r²SCAN+rVV10 predicts that Rb2CuCl7 (I4/mmm, tetragonal) (remark: elastically unstable) has a ρ of 2.96 g/cm3.
r²SCAN+U+rVV10 gives InVF2 (R-3m, rhombohedral) a ρ of 4.59 g/cm3.